DFT results

| Crystal | Symmetry | Theory | Remark | net magnetic moment μ [Bohr magnetons per atom] |
|---|---|---|---|---|
| Tl2SnCl6 | Fm-3m | r²SCAN+rVV10 | - | 0.00 |
| cation-ordered rock-salt Li3NbO4 | - | DFT-r2SCAN | - | 0.00 |
| AuGe2Si21O48 | C2 | PBE0 | the magnetic order is undecided | 0.01 |
| NiIn18Mo2O36 | P1 | r²SCANh | the magnetic order is undecided | 0.04 |
| HfTi4N6 | C2/m | DFT-r2SCAN | - | 0.00 |
| Mn4Fe8Ge3Si | C2/m | DFT-r2SCAN | the magnetic order is undecided | 0.00 |
| YRhO3 | Pnma | r²SCAN+rVV10 | - | 0.00 |
| La4NiSi5O18 | Pm | DFT-r2SCAN | - | 0.07 |
| Mo3Pd5 | Pmm2 | DFT-r2SCAN | - | 0.00 |
| eta-Ti4Ni2O | - | DFT-r2SCAN | - | 0.44 |
| Sb4SiSe4 | P-3m1 | r²SCAN+rVV10 | - | 0.00 |
| La2BiTe | R-3m | DFT-r2SCAN | - | 0.00 |
| Na3LaO3 | Pm-3m | r²SCAN+rVV10 | - | 0.00 |
| Gd3Te4 | C2/m | DFT-r2SCAN | - | 0.00 |
| Sc15In16AsO48 | R3 | r²SCANh | - | 0.00 |
| Ni8MnRh15O32 | P1 | r²SCAN+U | the magnetic order is undecided | 0.07 |